Calculated properties

Task: estimate the r²SCAN result for the (001) surface of YPtAl2 (Cmcm) (ending in Al over YPt).
Answer: workfunction 4.00 eV

Task: estimate the r²SCAN result for CaLaPdAu(011) (Amm2) (outermost layer half a plane of Ca, subsurface Pd).
Answer: workfunction 3.01 eV

Q: What does r²SCAN+rVV10 give for Ag2MnAlSe4(101) (I-4) (outermost layer Ag, subsurface Se)?
A: The workfunction is 5.65 eV.

Task: estimate the r²SCAN result for the (100) surface of Mn2VGe (Fm-3m) (ending in VGe over 2 Mn).
Answer: workfunction 3.85 eV

Task: estimate the r²SCAN result for MnFeSi(10-10) (P-62m) (outermost layer Mn, subsurface Si).
Answer: workfunction 4.41 eV

Q: What does r²SCAN give for Sr2PtCuP2(10-11) (P-6m2) (outermost layer half a plane of Sr, subsurface Cu)?
A: The workfunction is 2.46 eV.

Task: estimate the r²SCAN result for the (100) surface of Sc2AuZn (P4/mmm) (ending in ScAu over ScZn).
Answer: workfunction 3.85 eV

Q: What does r²SCAN give for NiAs-type chromium(II) selenide(0001) (outermost layer half a plane of Se, subsurface Cr)?
A: The workfunction is 5.01 eV.